{"compound": "a-Si:H with 10 at.% H (H12Si108 model)", "system": "one CH4 molecule", "method": "rev-vdW-DF2 on r2SCAN+rVV10 geometries", "remark": "not checked against measurements; a learned potential made the glass", "solution energy at the lowest site (from the free gas, negative if bound, median over 5 cells) [eV]": 0.07}
{"compound": "hydrogen-free a-SiOC containing 9 at.% carbon (Si42C10O64 cell)", "system": "one Ar atom", "method": "r2SCAN+rVV10", "remark": "not checked against measurements; the glass is a bond-switching model", "solution energy at the lowest site (from the free gas, negative if bound, median over 5 cells) [eV]": -0.27, "solution energy at the lowest site with zero-point energy (from the free gas, negative if bound, median over 5 cells) [eV]": -0.26}
{"compound": "a-C:H with a hydrogen content of 36 at.% (simulation cell C96H54)", "system": "one CH4 molecule", "method": "rev-vdW-DF2 on r2SCAN+rVV10 geometries", "remark": "not checked against measurements; the glass is a bond-switching model", "solution energy at the lowest site (from the free gas, negative if bound, median over 5 cells) [eV]": -0.27}
{"compound": "F-doped silicon oxide (SiOF) with 7 at.% F (amorphous Si36F8O68 model)", "system": "one Ne atom", "method": "r2SCAN on r2SCAN+rVV10 geometries", "remark": "not checked against measurements; the glass is a bond-switching model", "solution energy at the lowest site (from the free gas, negative if bound, median over 5 cells) [eV]": -0.06}
{"compound": "SiO2 in a low-density amorphous state", "system": "one H2 molecule", "method": "rev-vdW-DF2 on r2SCAN+rVV10 geometries", "remark": "not checked against measurements; the glass is a bond-switching model", "solution energy at the lowest site (from the free gas, negative if bound, median over 5 cells) [eV]": -0.12}
{"compound": "hydrogenated amorphous silicon-carbon alloy (a-SiC:H) with 42 at.% H (model composition Si40C44H60)", "system": "one H2O molecule", "method": "rev-vdW-DF2 on r2SCAN+rVV10 geometries", "remark": "not checked against measurements; the glass is a bond-switching model", "solution energy at the lowest site (from the free gas, negative if bound, median over 5 cells) [eV]": -0.39}
{"compound": "hydrogenated amorphous silicon carbonitride (SiCN:H) with 21% H (modelled as Si46N32C26H28)", "system": "one HF molecule", "method": "PBE0-D3(BJ) on r2SCAN+rVV10 geometries", "remark": "not checked against measurements; the glass is a bond-switching model; for the intact gas, which may also react with the glass", "solution energy at the lowest site (from the free gas, negative if bound, median over 5 cells) [eV]": -0.65}
{"compound": "phosphosilicate glass (PSG) with P:Si = 1:8 (Si32P4O74 model)", "system": "one Xe atom", "method": "r2SCAN on r2SCAN+rVV10 geometries", "remark": "not checked against measurements; the glass is a bond-switching model; in some cells counted from a lower form of the glass", "solution energy at the lowest site (from the free gas, negative if bound, median over 5 cells) [eV]": 0.19}